First-principles data

| compound | space group | case | theory | result |
|---|---|---|---|---|
| cubic Cu<sub>2</sub>Ag | Fd-3m | lattice parameters set to Cu<sub>2</sub>In values | r²SCAN | electron-phonon coupling constant λ 0.291; 300 K electron mean free path 16.03 nm |
| monoclinic Zn<sub>2</sub>Y<sub>2</sub>Cu<sub>2</sub>As<sub>3</sub>P | Cm | (001) biaxial strain, ε = +1% | r²SCAN | wavenumber of the lowest-lying optical phonon at the Brillouin zone centre (negative if imaginary) 65.08 cm-1 |
| orthorhombic Ba<sub>2</sub>TiOS<sub>3</sub> | Immm | - | r²SCAN | ΔE<sub>f</sub> -2.40 eV atom⁻¹ |
| tetragonal CuAgHgSnS<sub>4</sub> | I-4 | (001) biaxial strain, ε = +1.5% | r²SCAN | lattice strain perpendicular to the (001) planes -2.239 % |
| Ti6VMoC4 | R3m | - | r²SCAN | average DOS within approximately ±0.4 eV of the Fermi level 0.705 states/eV per atom |
| tetragonal SrIr<sub>2</sub>As<sub>2</sub> | I4/mmm | lattice parameters set to SrNi<sub>2</sub>As<sub>2</sub> values | r²SCAN | ρ<sub>0λ</sub> along c 14.55 10⁻¹⁶ Ω m² |
| tetragonal PdAuCu | I4mm | lattice parameters set to PdAuAg values | r²SCAN | average DOS within approximately ±0.2 eV of the Fermi level 0.422 states/eV per atom; average band velocity magnitude at E<sub>F</sub> 7.464 10⁵ m/s; isotropically averaged Drude plasma energy 6.681 eV; free-carrier plasma energy in the ab plane 6.770 eV; Drude ħω_p (c-axis component) 6.499 eV; ρ × λ (directional average) 9.397 10⁻¹⁶ Ω m² |
| SiSe2 | Ibam | at 6 GPa | LDA | wavenumber of the lowest-lying optical phonon at the Brillouin zone centre (negative if imaginary) 90.59 cm-1 |